cubic antiperovskite Na3OCl, Pb at the Na position, 1/24 substitution; DFT-r2SCAN; substitutional energy: 3.1 eV
RuNi (R-3m); DFT-PBEsol; unit cell dimension a: 2.587 Å; unit-cell edge length c: 12.45 Å
ordered Zr0.25Ti0.75O2 (P2), P at the O position (site 3 of 4), 1/16 substitution; B3LYP; theoretical widest DOS gap near the Fermi level EF: 1.159 eV; theoretical HOMO-LUMO energy gap ΔEHL: 0.948 eV; total spin moment ms of the cell: 1 μB; maximum local spin moment: 0.369 μB
CrAsBr (P3m1), sheet, 4 layers; rev-vdW-DF2; mean distance to the closest neighbouring atom: 2.480 Å; height difference Δz between the highest and lowest atoms: 19.96 Å; average interlayer distance d: 5.731 Å
AuTl2 (I4/mcm), neutral C interstitial, supercell of 24 atoms, under thallium-rich conditions; DFT-PBEsol; ΔEf: 3.8 eV
α-cristobalite silicon(IV) oxide; DFT-PBE; theoretical electronic band gap: 5.6 eV [measured: SiO2 (amorphous, fused silica): band gap = 9.0 eV (298 K)]
matlockite-type bismuth(III) oxychloride, ultrathin sheet, 1 monolayer; r2SCAN+D4; conduction band minimum below the vacuum level: 4.6 eV
β-trisilicon tetranitride (P6_3/m), (0001) slab, slab thickness = 7.3 Å; RPBE (remark: doubtful: it includes the strain energy of another functional's geometry); surface energy γ: 2.6 J/m2 [measured: Si3N4 (phase not stated): mean surface energy = 1.8 J/m² (clean powder)]
Ga3As2Sb (Imm2); DFT-PBE; volume: 26 Å³ per atom
YSc2Al3N6 (C2/m), neutral Y-on-Sc antisite, 36-atom simulation cell; vdW-DF; theoretical widest DOS gap near the Fermi level EF: 1.096 eV; theoretical HOMO-LUMO energy gap ΔEHL: 1.096 eV
ordered Ge0.125Sn0.875 (P-43m); DFT-r2SCAN; unit cell dimension a: 6.458 Å; density: 5.570 g cm⁻³; mean distance to the closest neighbouring atom: 2.751 Å; Ge–neighbour distance averaged over the 4 closest atoms: 2.704 Å
Mg6Zn2BN (P4/mmm), neutral B vacancy, 40-site supercell, all Δμ = 0 relative to the elemental phases; DFT-PBEsol (remark: doubtful: it includes the strain energy of another functional's geometry); ΔEf: -1.9 eV
ordered Sc0.5Al0.5N (R-3m), (10-10) slab, slab thickness = 5.3 Å; MS2 (remark: doubtful: it includes the strain energy of another functional's geometry); surface energy γ: 2.8 J/m2
B2PAs (P-4m2), neutral B vacancy, 32-atom simulation cell; HSEsol (remark: doubtful); theoretical widest DOS gap near the Fermi level EF: 0.795 eV; total spin moment ms of the cell: 0.250 μB; maximum local spin moment: 0.047 μB
Sn3S4Se2 (Cm); HSE06@PBE; theoretical electronic band gap: 1.6 eV
HfTiO4 (P2/c), (001) surface, 10.2 Å film; DFT-PBE; surface energy γ: 1.1 J/m2
MoPtTe4 (P-6m2), Sc substituting for Mo, 1 in 4; rVV10; unit cell dimension a: 3.817 Å; unit-cell edge length c: 13.00 Å; average distance from the impurity site to the 6 nearest atoms: 2.888 Å; per-atom volume change ΔV/V0: 1.379 %
manganese distannide (I4/mcm), (101) slab, slab thickness = 6.2 Å; DFT-PBEsol; density of states N(E) averaged over approximately EF ± 0.2 eV: 0.773 states/eV per atom; spin polarization near the Fermi level: -24.94 %; maximum local spin moment: 2.744 μB
Ga2CO (R3m), (11-20) slab, slab thickness = 8.2 Å; WC; conduction band minimum below the vacuum level: 4.8 eV
ordered Sc0.25Al0.75N (Pm-3m), neutral N vacancy (next to 4 Al and 2 Sc), 32-atom simulation cell; HSEsol; theoretical widest DOS gap near the Fermi level EF: 2.339 eV; theoretical HOMO-LUMO energy gap ΔEHL: 0.000 eV
SiC2O6 (C222); DFT-PBEsol; formation energy: -1.4 eV/atom
WMoSe2Te2 (P3m1), neutral Mo-on-Te antisite (next to 3 Mo), 24-atom simulation cell; rev-vdW-DF2; total spin moment ms of the cell: 2 μB; maximum local spin moment: 1.236 μB
CoPd2Ni (Pmm2); SevenNet-l3i5 (machine-learned potential); volume: 13 Å³ per atom
TeI, Se substituting for I (2-fold site) in a sheet, 1 in 16; PBE+D3(BJ); vacuum work function: 5.3 eV
ordered Bi2Te0.5Se0.5 (P-3m1); WC; density of states N(E) averaged over approximately EF ± 0.4 eV: 0.464 states/eV per atom
TiNbSi4 (F222), neutral Si vacancy (10-fold site), 36-atom cell, from the pure elements; PET-OMat-S (machine-learned potential); ΔEf: 2.1 eV
ruthenium monoaluminide (P4/mmm), Au at the Ru position, 1-in-16 doping, with +3% equibiaxial strain parallel to (001); DFT (LDA) (remark: doubtful: it includes the strain energy of another functional's geometry); substitutional energy: -0.5 eV
normal spinel dimagnesium titanate, neutral Ti vacancy, 28-atom simulation cell; DFT-r2SCAN; total spin moment ms of the cell: 0.000 μB; maximum local spin moment: 0.000 μB
GaAlNP (P3m1), neutral P self-interstitial, +0.8% biaxial strain in the (0001) plane, 32-atom supercell; BLYP (remark: doubtful: the moment doesn't fit the electron count, so bands are partly filled on this k-mesh); total spin moment ms of the cell: 0.863 μB; maximum local spin moment: 0.187 μB
hafnium(IV) silicate (Cmmm), P at the O position (next to 1 Si), 6.25% P substitution; DFT-PBEsol; total spin moment ms of the cell: 1 μB; maximum local spin moment: 0.263 μB
Mg3Zn2HgO6 (C2), (100) slab, slab thickness = 14.7 Å; r2SCAN+SOC (remark: doubtful: it includes the strain energy of another functional's geometry); surface energy γ: 1.2 J/m2
CoAuC2Se2 (Pc), (010) slab, slab thickness = 5.6 Å; DFT-HSE06; theoretical minimum direct band gap: 0.999 eV